DFT results

Calculations on wurtzite ZnO (space group P63mc) (kelvin: 1200) with lattice Monte Carlo yield a solid solubility of the Mg compound in the host of 11.2 %, a mole fraction of the host compound in the coexisting rocksalt phase of 30.8 % and a ΔG$_{sol}$ per solute formula unit (dilute limit, without the ideal mixing entropy) of 179 meV.